First-principles data

CaPtAs (I41md) was studied in r2SCAN, where its density equals 8.00 g/cm³, its energy above competing phases equals 7 meV/atom, its cohesive energy equals 4.69 eV/atom and its states at Fermi level equals 0.35 per eV per atom.